Simulation summary

Q: What does r2SCAN give for MnRu4Ga2Ge6 (I4_122, #98)?
A: The ΔH_f is -0.25 eV atom⁻¹.

Q: What does r2SCAN+U give for Sr2RhMoO6 (I4/m, #87)?
A: The ΔH_f is -2.36 eV atom⁻¹.

Task: estimate the r2SCAN result for Be2Al2CSe2S (Pmm2, #25).
Answer: shear modulus μ 67 GPa and elastic modulus 163 GPa

Task: estimate the r2SCAN result for KNaV2W2O12 (Pc, #7).
Answer: ΔH_f -2.41 eV atom⁻¹

Task: estimate the r2SCAN result for La8Ti2Nb2W12O51 (P-3, #147).
Answer: shear modulus μ 97 GPa and elastic modulus 251 GPa

Task: estimate the r2SCAN result for V3CrCoB4 (Cm, #8).
Answer: shear modulus μ 222 GPa and elastic modulus 533 GPa

Task: estimate the r2SCAN+rVV10 result for a (11-20)-oriented surface of sulfur (S) (P3_221, #154).
Answer: surface energy 0.15 J m⁻²

Task: estimate the r2SCAN+rVV10 result for HgW2Se4 (P-3m1, #164).
Answer: mean atomic volume 21.7 Å³ per atom